Calculations on Na2LiTaS4 (P-42m) (+2% uniaxial strain along [100], other dimensions held) with HSE06 yield a calculated min. direct gap of 4.310 eV, an E(ε) − E(0) of 1.112 meV atom⁻¹ and an axial stress under uniaxial loading (tensile positive) of 0.478 GPa.